Calculated properties

RPBE//rev-vdW-DF2 gives the reaction Ru(CH3)Cp(CO)2* → RuCp(CO)2* + CH3* on Ru(0001) precovered with 7.5 CO per nm² (1.59 nm² cell) a saddle-point energy with respect to the gaseous reactant of 1.87 eV and an E_TS(covered) − E_TS(clean), both relative to the gas phase of 1.86 eV.